r²SCAN+rVV10 predicts that one Ag atom on free-standing monolayer 1T-ZrS2 with one S vacancy in the upper face (where it lands from below) (remark: the spin state depends on the k-mesh) has a Hirshfeld magnetic moment of Ag of 0.00 Bohr magnetons and a total spin magnetic moment of 1 Bohr magnetons.

r²SCAN+rVV10 gives an Ag atom adsorbed on divacancy-defective free-standing graphene (at the transition state for crossing the sheet) (remark: the spin state depends on the k-mesh) a Hirshfeld magnetic moment of Ag of 0.00 Bohr magnetons and a total spin magnetic moment of 0 Bohr magnetons.